First-principles data

r2SCAN molecular dynamics gives one impact of a neutral 50 eV Ar atom on pristine Cu(111) (incidence along the surface normal, lateral distance 1.39 Å to one Cu at the top and 1.43 Å to another Cu at the top, slab temperature 0 K) (remark: one trajectory, not a mean) a final kinetic energy of the remaining atoms after 702 fs of 5.55 eV, a net potential energy gained by the end of the 702 fs simulation of 9.44 eV and an energy lost to the surrounding solid (modeled as damping) by the end of the simulation at 702 fs of 32.57 eV.